{"compound": "gas-phase reaction ZrF4(PH3) → ZrF4 + PH3", "method": "a collision-limit estimate on ωB97M-V//PBE0-D3(BJ)", "remark": "not checked against measurements; at the collision or kT/h limit", "common logarithm of an upper bound on the high-pressure-limit rate constant in s⁻¹ at 300 °C": 13.1}
{"compound": "a-InGaZnO4 model prepared by cooling at 3 K/ps", "system": "O atom (bonded to 1 In, 1 Ga and 2 Zn; 2.96 Å from the defect) at an O vacancy holding two H (charge 0; as two H on metals; the missing O was bonded to 2 In, 1 Ga and 1 Zn; nearest metals Ga at 1.7 Å, Zn at 2.0 Å, In at 2.2 Å, In at 2.6 Å and Zn at 3.3 Å)", "method": "LAK on r²SCAN geometries", "remark": "such values missed their lab check; a learned potential made the glass", "¹⁷O quadrupolar coupling constant C_Q [MHz]": -3.68}
{"compound": "Ge-doped rutile TiO2 (1 Ge replacing Ti in 8 formula units)", "system": "(110) film clamped to the lattice of IrO2, space group Cm, the ideal rutile cell's axes a ≤ b", "method": "DFT-LDA", "remark": "not checked against measurements; for one orientation of the dopants", "cell length a [Å]": 4.432, "unit-cell dimension b [Å]": 4.432, "c-axis length [Å]": 3.140, "unit-cell volume per formula unit (V/Z) [Å^3]": 30.83, "maximum deviation of the cell angles from 90° [deg]": 0.2}
{"compound": "O-deficient t-Hf0.5Zr0.5O2 (P42/nmc) with 1.56% of O sites vacant and uncompensated", "system": "clamped to the polar phase's (001) plane at -2% biaxial strain, in its own lowest orientation, one quasi-random Hf16Zr16O63 cell", "method": "r2SCAN meta-GGA", "remark": "the same calculation in r2SCAN+rVV10 missed its lab check; functionals disagree widely", "average clamped static dielectric constant": 74.6, "out-of-plane static permittivity at constant strain, with the four-fold axis perpendicular to the film": 17.5, "minimum principal value of the static relative permittivity tensor at fixed strain": 17.5, "second-largest principal static permittivity at constant strain": 85.1, "maximum principal static dielectric constant, strain-clamped": 121.3}
{"compound": "a-In-Ga-Zn-O (In:Ga:Zn = 1:2:1) containing an O_i defect", "system": "at a site where it rests at charge 0 as a peroxide ion, with O bonded to Zn at 2.00 Å, Zn at 2.03 Å, Zn at 2.14 Å, and O bonded to Ga at 2.03 Å, Fermi level at the conduction band minimum, against ½O2", "method": "DD-PBE0", "remark": "a learned potential made the glass; not checked against measurements, and a related check on crystals missed; a single hole may be bound too weakly; one site in one model", "E_f (q = -1) [eV]": 0.06}
{"compound": "CH2NH on the Si-terminated (021) facet of TiSi2 in the C49 structure (axis convention a < c < b)", "method": "rev-vdW-DF2", "remark": "this method missed its lab check; the surface itself rearranges", "ΔE_ads (negative for stable adsorption) [eV]": -1.91, "formation energy relative to CH4(g), NH3(g) and H2(g) [eV]": 0.50}
{"compound": "cubic AsGa", "space_group": "F-43m, No. 216", "system": "(111) coherent twin boundary, a rotation twin, under 3% tensile strain along the plane's normal, counting the work against that constant stress", "method": "HSE06 on r²SCAN geometries", "potential energy offset for electrons across the fault, cation-face side minus anion-face side [eV]": 0.001}
{"compound": "MoOBr4/β-Mo2N(001) (mixed Mo/N termination)", "method": "detailed balance with unit sticking on RPBE//rev-vdW-DF2", "remark": "the same calculation in rev-vdW-DF2 missed its lab check on binding energies", "log10(k_d/s⁻¹) for desorption at 200 °C": -27.7, "log10(k_d/s⁻¹) for desorption at 300 °C": -19.7, "log10(k_d/s⁻¹) for desorption at 400 °C": -14.1}
{"compound": "amorphous SiO2 with 4.1 OH/nm²", "system": "reaction O-[C4H12NSi]* + Mo(NtBu)2(NMe2)2 → O-Mo(NtBu)2(NMe2)* + [C4H12NSi]NMe2 (Mo(NtBu)2(NMe2)2 = bis(tert-butylimido)bis(dimethylamido)molybdenum) at a full inhibitor layer of bis(dimethylamino)dimethylsilane (bound by SiMe2(NMe2)2 + H* → SiC4H12N* + C2H7N; 2.1 per nm²), less one molecule per cell,, 1.45 nm² cell", "method": "r²SCAN+rVV10", "remark": "one patch of a glass that a learned potential made; the reference layer relaxed to a lower form; the slab has a lower form", "Bader atomic charge of the O atom taking part in the reaction, at the transition state [e]": -1.68, "Bader atomic charge of the Si atom taking part in the reaction, at the transition state [e]": 3.05, "Bader atomic charge of the Mo atom taking part in the reaction, at the transition state [e]": 2.25, "Bader atomic charge of the N atom taking part in the reaction, at the transition state [e]": -1.19}
{"compound": "the gas-phase reaction HfCl3(OSiH3) → HfCl3 + OSiH3", "method": "PBE0-D3(BJ)", "remark": "not checked against measurements", "bond dissociation enthalpy at 298 K [kJ/mol]": 562.8, "ΔS_rxn at 298 K and 1 bar [J/(mol K)]": 165}
{"compound": "bare Cu(111) surface", "system": "tetrakis(tert-butoxo)hafnium adsorbed on a full inhibitor layer of acetic acid (bound by AcOH → C2H3O2* + ½ H2; 6.7 per nm²), less one molecule per cell,, 1.48 nm² cell, gas at 10 Pa", "method": "transition-state theory on optB88-vdW//r²SCAN+rVV10", "remark": "not checked against measurements; with estimated vibrations", "lg θ_eq for molecular adsorption at 250 °C, with no reactions considered": -7.4}
{"compound": "A-La2O3", "system": "C replacing O, charge -1, spin 1/2, on the O site with 6 La at a mean 2.73 Å, about D3d symmetry, nucleus: O with 4 La at 2.35 to 2.43 Å, 5.07 Å from the atom with the most spin, mean of 6 alike", "method": "r²SCAN on HSE06 geometries", "¹⁷O C_Q [MHz]": -0.46, "Voronoi spin population of the atom [electrons]": 0.006}
{"compound": "gas-phase reaction BCl2(NEt2) → BCl2(NHEt) + C2H4", "method": "transition-state theory on ωB97M(2)//PBE0-D3(BJ)", "remark": "not checked against measurements", "log10(k∞/s⁻¹) at 200 °C": -24.5, "log10(k∞/s⁻¹) at 300 °C": -17.7, "log10(k∞/s⁻¹) at 400 °C": -12.9}
{"compound": "amorphous Si3N4 with surface densities of 4.3 NH2 and 4.3 NH per nm²", "system": "full inhibitor layer of CF3C2H4SH (bound by CF3C2H4SH + NH2* → C3H4SF3* + NH3), 1.16 nm² cell, 3.4 molecules per nm²", "method": "r²SCAN+rVV10", "remark": "one patch of a glass that a learned potential made; the slab has a lower form; this layer may not form", "absolute energy of the slab's highest occupied level (vs. vacuum) [eV]": -6.15, "conduction band minimum of the slab relative to vacuum [eV]": -2.29}
{"compound": "wurtzite GaN", "space_group": "P63mc", "system": "Cd on Ga's site, net spin 1 μB at charge 0 and 0 μB at charge -1", "method": "HISS", "remark": "such values missed their lab check", "Franck–Condon shift d_FC in charge state 0, from the geometry of charge state -1 [eV]": 0.51, "electron–phonon coupling strength (Huang–Rhys factor) in charge state 0, from the geometry of charge state -1": 13, "effective phonon energy ħΩ in charge state 0, along the 0/-1 configuration coordinate [meV]": 32, "Franck–Condon shift d_FC in charge state -1, from the geometry of charge state 0 [eV]": 0.65, "electron–phonon coupling strength (Huang–Rhys factor) in charge state -1, from the geometry of charge state 0": 15, "effective phonon energy ħΩ in charge state -1, along the 0/-1 configuration coordinate [meV]": 38}
{"compound": "bare Mo(110)", "system": "reaction GaCl3 → GaCl2* + Cl* at a full inhibitor layer of aniline (bound by aniline → C6H6N* + ½ H2; 2.6 per nm²), 1.54 nm² cell, gas at 10 Pa", "method": "transition-state theory on optB88-vdW//r²SCAN+rVV10", "remark": "not checked against measurements; from a constrained structure, not a true saddle; the inhibitors move aside, over an unknown barrier; the product can fall back, so it assumes a further step that takes 1 s; with estimated vibrations", "log10(net TOF / s⁻¹) at 150 °C, without competing reactions": -2.5, "log10(net TOF / s⁻¹) at 250 °C, without competing reactions": -2.2, "log10(net TOF / s⁻¹) at 350 °C, without competing reactions": -3.7}
{"compound": "PhSH adsorbed on amorphous Al2O3 with 7.2 OH per nm²", "system": "coverage 0.90 per nm², intact", "method": "r²SCAN+rVV10", "remark": "one small patch, and a learned potential made the glass; the surface is metastable, as it has a lower form", "surface preparation energy (distortion to the adsorption geometry) [eV]": 0.17, "E_def(adsorbate) [eV]": 0.02, "interaction energy between the deformed adsorbate and the deformed surface [eV]": -1.25, "nonlocal dispersion contribution to the adsorption energy [eV]": -0.43}
{"compound": "amorphous In-Ga-Zn oxide (In:Ga:Zn = 2:1:2)", "system": "O atom (bonded to 1 Ga and 2 Zn at 1.81 to 1.93 Å), defect-free, quenched sample 2", "method": "r2SCAN meta-GGA", "remark": "such values missed their lab check; a learned potential made the glass", "¹⁷O quadrupolar coupling constant C_Q [MHz]": 4.60, "electric field gradient asymmetry parameter": 0.59}
{"compound": "cubic C", "space_group": "Fd-3m, No. 227", "system": "substitutional Al, net spin 2 μB at charge +1 and 1 μB at charge 0", "method": "HISS", "remark": "such values missed their lab check", "Franck–Condon shift d_FC in charge state +1, from the geometry of charge state 0 [eV]": 0.22, "electron–phonon coupling strength (Huang–Rhys factor) in charge state +1, from the geometry of charge state 0": 2.6, "effective phonon energy ħΩ in charge state +1, along the +1/0 configuration coordinate [meV]": 85, "Franck–Condon shift d_FC in charge state 0, from the geometry of charge state +1 [eV]": 0.31, "electron–phonon coupling strength (Huang–Rhys factor) in charge state 0, from the geometry of charge state +1": 2.7, "effective phonon energy ħΩ in charge state 0, along the +1/0 configuration coordinate [meV]": 117}
{"compound": "amorphous In-Ga-Zn-O (In:Ga:Zn = 2:3:1)", "system": "In atom (neighbours O at 2.06, 2.09, 2.17, 2.21, 2.22 and 2.31 Å; nearest metal Ga at 3.26 Å), defect-free, quenched sample 2", "method": "r2SCAN meta-GGA", "remark": "not checked against measurements; a learned potential made the glass", "initial-state indium 1s core-electron binding energy minus its mean value in the film without defects [eV]": -0.69}
{"compound": "Co substituting for Si at the asymmetric 61.9° grain boundary (1 -5 5)/(-7 -1 1) (Σ17) in fluorite CoSi2", "system": "lowest arrangement found, 1.98 antisite atoms per nm²", "method": "r²SCAN + Landauer transport", "remark": "this method missed its lab check on pure metals' clean boundaries; may depend on the cell's size; without spin, though a magnetic state lies lower; may not be converged", "specific resistance [fΩ m²]": 2.99, "average probability that an electron coming from the (1 -5 5) grain is reflected [%]": 70.5, "average probability that an electron coming from the (-7 -1 1) grain is reflected [%]": 70.2, "Landauer–Büttiker conductance per unit area [×10¹⁵ S/m²]": 0.2357}
{"compound": "B at the Σ11 (113)[1-10] STGB of Rh (fcc)", "system": "interstitial, 8.35 solute atoms per nm²", "method": "PBEsol + Landauer transport", "remark": "the same calculation in r2SCAN missed its lab check on pure metals' clean boundaries; may not be converged", "increase in resistance-area product over the clean boundary [fΩ m²]": 0.153, "specific resistance [fΩ m²]": 0.354, "average electron reflection coefficient [%]": 45.4, "Landauer–Büttiker conductance per unit area [×10¹⁵ S/m²]": 1.282}
{"compound": "HfO2/SiO2 gate stack on Si0.75Ge0.25(001) biaxially strained to Si", "system": "Si dangling bond (backed by one Ge, one O and one Si) (charge +1; 0.9 Å into the Si0.75Ge0.25 from the Si0.75Ge0.25/SiO2 interface at the channel's upper face; nearest its centre are Si at 0.0 Å, O at 1.6 Å and Si at 2.3 Å) in a stack", "method": "PBEsol on HSE06 geometries", "remark": "atoms' shifts narrowly missed their lab check; one small model of the interface; the alloy is an ordered stand-in", "defect-induced initial-state ΔE_B(Ge 2p) for one atom at a distance of 3.3 Å from the defect center [eV]": 0.41, "defect-induced initial-state ΔE_B(Ge 2p) for one atom at a distance of 3.4 Å from the defect center [eV]": 0.43, "defect-induced initial-state ΔE_B(O 1s) for one atom at a distance of 3.7 Å from the defect center [eV]": 0.19, "defect-induced initial-state ΔE_B(Si 2p) for one atom at a distance of 3.8 Å from the defect center [eV]": 0.34, "change in Si 2p binding energy on introducing the defect (initial-state model, single-atom value, 3rd highest among 3 kinds of site 3.9 Å from the defect centre) [eV]": 0.16, "initial-state Si 2p binding-energy shift caused by the defect (mean over 3 atoms 3.9 Å from the defect's centre, the 2nd highest in value of 3 sorts there) [eV]": 0.31}
{"compound": "amorphous Ga-Zn oxide (Ga:Zn = 1:5)", "system": "Zn atom (bonded to 4 O; 3.93 Å from the defect) at an O vacancy holding one H (charge +1; as H on metal; the missing O was bonded to 1 Ga and 2 Zn; nearest metals Ga at 1.9 Å, Zn at 2.0 Å, Zn at 2.6 Å, Zn at 2.8 Å and Zn at 2.9 Å)", "method": "HSE06 on r²SCAN geometries", "remark": "such values missed their lab check; a learned potential made the glass; includes a lasting rearrangement of the glass", "C_Q(⁶⁷Zn) [MHz]": 28.0}